Simulation summary

| Crystal | System | Method | Remark | E_diss at 0 K [eV] |
|---|---|---|---|---|
| the gas-phase dissociation NiCl2(thf)⁺ (in loosely held pieces) → NiCl(thf) + Cl⁺ | thf: tetrahydrofuran | ωB97M-V//ωB97X-D3(BJ) | not checked against measurements; the double hybrid and the other functionals disagree; DFT may falsely share the charge between the ion's pieces | 7.80 |
| the gas-phase dissociation La(SH)⁻ → La⁻ + SH | - | ωB97M-V//ωB97X-D3(BJ) | not checked against measurements; an atom's spin-orbit lowering may be too small | 4.37 |